Simulation summary

According to DFT (PBEsol), MgCd3Zn4O8 (space group No. 156) ((0001)-plane biaxial strain: -1%) has a unit cell dimension a of 6.652 Å, a unit cell dimension c of 5.542 Å, a mass density of 5.873 g/cm³, a mean nearest-neighbor separation of 1.998 Å, a minimum first-shell coordination distance d_min of Zn of 1.953 Å and a maximum first-shell Zn–neighbour separation r_max of 2.034 Å.
At the DFT-LDA level, HfTiNbN3 (space group No. 156) shows a unit cell dimension a of 3.072 Å, a unit cell dimension c of 7.501 Å, a mass density of 9.786 g/cm³ and a mean nearest-neighbor separation of 2.151 Å.